First-principles data

1. rhombohedral Be3Al2C3 in R3m, no. 160: derived from diffusion Monte Carlo on cohesion (with LDA's fixed nodes) and from the RPA on formation and cohesion (on r2SCAN's orbitals) shortfall of the RPA's cohesive energy 0.26 eV per atom
2. chalcopyrite BeCN2: derived from diffusion Monte Carlo on cohesion (with LDA's fixed nodes) and from the RPA on formation and cohesion (on r2SCAN's orbitals) shortfall of the RPA's cohesive energy 0.22 eV per atom
3. rhombohedral SiB2CS2 in R3m, no. 160: derived from diffusion Monte Carlo on cohesion (with LDA's fixed nodes) and from the RPA on formation and cohesion (on r2SCAN's orbitals) shortfall of the RPA's cohesive energy 0.33 eV per atom
4. rhombohedral AsF5 in R32, no. 155: derived from diffusion Monte Carlo on cohesion (with LDA's fixed nodes) and from the RPA on formation and cohesion (on r2SCAN's orbitals) shortfall of the RPA's cohesive energy 0.27 eV per atom